DFT results

We ran ωB97X-D3(BJ) on the protonolysis reaction MoCl₃I(g) + HI(g) → MoCl₂I₂(g) + HCl(g) and found that its Mo-I distance (new bond, first product) is 2.54 Å, its MBO(Mo–I) for the new bond in the first product is 1.27, its net atomic charge of Mo in the first product by Hirshfeld partitioning is 0.47 e, its d(H–Cl) of the new bond in the second product is 1.28 Å and its MBO of the newly formed H–Cl bond in product 2 is 0.99.
We ran ωB97X-D3(BJ) on an intermediate complex in the ligand exchange MoI₄ + Zn(C₂H₅)₂ → Mo(C₂H₅)I₃ + Zn(C₂H₅)I in the gas phase (triplet, with both the old and the new bonds, off the path) and found that its interatomic distance R(Mo-I) for the bond cleaved during the reaction is 2.61 Å, its Mayer bond order of the reaction's scissile Mo–I bond is 1.08, its interatomic distance R(Zn-C) for the bond cleaved during the reaction is 2.13 Å, its Mayer bond order of the reaction's scissile Zn–C bond is 0.55, its Mo-C bond distance (bond that forms during the reaction) is 2.39 Å and its molybdenum-carbon bond order from Mayer analysis for the bond that the reaction forms is 0.52.